Calculated properties

We ran HSE03+SOC on VB3 [C2/m] and found that its electronic density of states near the Fermi level (within about 0.2 eV) is 0.149 states/eV per atom. We ran LDA on La4O4TeS [Cmmm, No. 65] (remark: doubtful) and found that its CBM effective mass is 0.66 m_0. We ran PBEsol on ScAl4As5 [I-4, No. 82] (remark: without LO-TO splitting) and found that its highest Γ-point phonon frequency is 337 cm⁻¹. We ran r2SCAN on AgZn3InTe5 [P1, No. 1] and found that its lowest ω_opt(Γ) (< 0 if imaginary) is 33.25 cm⁻¹.